With DFT (r2SCAN), we obtain for the (001) facet of Pd4Au3In2 (C2/m, #12) (8.3 Å thick) (remark: doubtful) a density of states N(E) averaged over approximately E_F ± 0.2 eV of 0.337 states/eV per atom.